First-principles data

[transition-state theory on r2SCAN+rVV10] clean strained Si(001)-(2×1), ε∥ = −1.5%, reaction Ge (second layer) + Si (top layer) → Ge (top layer) + Si (second layer) (direct exchange between the top two layers; the two bonded atoms swap places directly, with no adatom or vacancy to help), 2.29 nm² cell (remark: not checked against measurements; a bare dimer is flat rather than buckled in some state): log10 of the rate coefficient for crossing the barrier, in s⁻¹, at 400 °C = 1.8, log10 of the rate coefficient for crossing the barrier, in s⁻¹, at 600 °C = 4.5, log10 of the rate coefficient for crossing the barrier, in s⁻¹, at 800 °C = 6.1, log10 of the rate coefficient for crossing the barrier, in s⁻¹, at 1000 °C = 7.3
[transition-state theory on rev-vdW-DF2//r2SCAN+rVV10] H-Si(111) surface with each top Si atom singly terminated, etch step (*Si)GeH2(OH) → *SiH + GeH(OH)(g) (GeH(OH) leaving), 1.15 nm² cell (remark: r2SCAN+rVV10 missed its lab check on barriers): log10 rate constant for passage through the transition state (s⁻¹, T = 25 °C) = -9.1, log10 rate constant for passage through the transition state (s⁻¹, T = 250 °C) = 0.3, log10 rate constant for passage through the transition state (s⁻¹, T = 600 °C) = 5.4
[transition-state theory on HSE06-D3(BJ)//r2SCAN+rVV10] hydroxylated (101) surface of α-cristobalite SiO2, 4.9 OH nm⁻², all single silanols, reaction O-H* + Hf(MeCp)2Me(OMe) → O-Hf(MeCp)2Me* + MeOH (first ligand exchange), 1.63 nm² cell (remark: r2SCAN+rVV10 missed its lab check on barriers): log10 k_ads→TS (k in s⁻¹) at 100 °C = 7.1, log10 k_ads→TS (k in s⁻¹) at 200 °C = 8.1, log10 k_ads→TS (k in s⁻¹) at 300 °C = 8.8, log10 k_ads→TS (k in s⁻¹) at 400 °C = 9.3
[transition-state theory on ωB97M-V//r2SCAN+rVV10] hydroxylated monoclinic HfO2(001), with 7.6 bridging OH per nm², reaction O-H* + Si2Cl6 → O-Si(SiCl3)Cl2* + HCl (first ligand exchange; SiCl3 = trichlorosilyl), 1.06 nm² cell (remark: r2SCAN+rVV10 missed its lab check on barriers; a higher saddle may lie on the way; a lower path may exist): log10 k_ads→TS (k in s⁻¹) at 100 °C = -13.2, log10 k_ads→TS (k in s⁻¹) at 200 °C = -7.6, log10 k_ads→TS (k in s⁻¹) at 300 °C = -4.0, log10 k_ads→TS (k in s⁻¹) at 400 °C = -1.4
[transition-state theory on RPBE//r2SCAN+rVV10] otherwise clean Ge(001)-2×1, reaction GeH2* → Ge* + H2(g) (elimination from an adsorbed fragment; the group's H leaves with one of its own H atoms) bridging the two atoms of one dimer (Ge and Ge), 2.56 nm² cell (remark: not checked against measurements; the surface rearranged as it relaxed): log10 of the rate coefficient for crossing the barrier, in s⁻¹, at 300 °C = 5.3, log10 of the rate coefficient for crossing the barrier, in s⁻¹, at 400 °C = 6.5, log10 of the rate coefficient for crossing the barrier, in s⁻¹, at 500 °C = 7.4